Computed values

We ran r2SCAN meta-GGA on stannite Cu2ZnGeS4 (-0.5% biaxial strain in the (001) plane) (remark: without LO-TO splitting) and found that its highest phonon wavenumber at q = 0 (without LO–TO splitting) is 375 cm-1.

We ran PET-OMAD-S (machine-learned potential) on NbTiMo2 in F-43m and found that its polycrystalline longitudinal sound velocity is 5.328 km s⁻¹, its speed of sound (shear waves, polycrystal) is 2.276 km s⁻¹ and its Debye temperature from elastic wave velocities is 305.5 K.